We ran EAM (force field) on Fe₃CoNi₁₂ (Amm2, orthorhombic) and found that its bulk modulus K is 166 GPa. When Fe3Co3Ni2 (R-3m) is calculated with MACE-MPA-0 (machine-learned potential), the bulk modulus K is 162 GPa. We ran DFT (PBEsol) on Y₄SiAs₂Se (I4̄m2, tetragonal) and found that its bulk modulus K is 81 GPa. We ran SevenNet-0 (machine-learned potential) on aluminum niobate (C2/c, monoclinic) and found that its bulk modulus K is 215 GPa. When chalcopyrite copper indium sulfide (I4̄2d, tetragonal) is calculated with PET-OMat-S (machine-learned potential), the bulk modulus K is 64 GPa. Experiment gives it a bulk modulus of 71.1 GPa (chalcopyrite). We ran MACE-MPA-0 (machine-learned potential) on MnNiN₂ (I4̄2d, tetragonal) and found that its bulk modulus K is 132 GPa. We ran DFT (PBEsol) on MnPt₆Ni₅ (P2/m, monoclinic) and found that its bulk modulus K is 228 GPa. When NbTa₆W₂ (Immm, orthorhombic) is calculated with MACE-MPA-0 (machine-learned potential), the bulk modulus K is 232 GPa. When RhPt4 (R-3m) is calculated with PET-OMAD-S (machine-learned potential), the bulk modulus K is 269 GPa. We ran PET-OMat-S (machine-learned potential) on Ag₃PTe₂S₂ (Pc, monoclinic) and found that its bulk modulus K is 27 GPa. We ran PET-OMAD-S (machine-learned potential) on Mg5Zr4 (I4/mmm) and found that its bulk modulus K is 55 GPa. When TiAu₃Zn₃ (R3̄, rhombohedral) is calculated with MACE-MPA-0 (machine-learned potential), the bulk modulus K is 99 GPa. When MgZrN2 (R-3m) is calculated with DFT (r2SCAN), the bulk modulus K is 191 GPa. When Y4ScAg5 (P4/mmm) is calculated with DFT (PBEsol), the bulk modulus K is 78 GPa. When CsRbSr₂Cl₆ (Cmmm, orthorhombic) is calculated with DFT (r2SCAN), the bulk modulus K is 23 GPa. When V3Mo (Immm) is calculated with DFT (PBEsol), the bulk modulus K is 216 GPa.